When an O atom (neighbours In at 2.07 Å (which has 5 O), In at 2.11 Å (5 O), In at 2.15 Å (6 O); 2.51 Å from the defect) at an O vacancy holding one H (charge -1; as H on metal; the missing O was bonded to 1 In, 1 Ga and 2 Zn; nearest metals Ga at 1.7 Å, Zn at 1.9 Å, In at 2.4 Å, Zn at 2.5 Å and Ga at 3.5 Å) in amorphous InGaZnO4 (cooled at 3 K/ps) is calculated with r2SCAN (remark: such values missed their lab check; a learned potential made the glass; it may ionize in a larger cell; metals trap two of the electrons, and in HSE06 such forms are almost never as stable as charge +1), the quadrupole coupling C_Q of ¹⁷O is 6.19 MHz and the field-gradient asymmetry η is 0.18.